Simulation summary

| Formula | System | Functional | Wiberg bond order of the Ir–NH3 bond | Wiberg bond order of the Ir–hydroxide bond | Lowest Ir–OH2 Wiberg bond index | max. WBI(Ir–OH2) |
|---|---|---|---|---|---|---|
| aqueous species Ir(NH3)(OH)(H2O)4²⁺ | octahedral structure, 2S + 1 = 1 | ωB97M-V/SMD//B3LYP-D4 with no outer waters | 0.53 | 0.58 | 0.28 | 0.38 |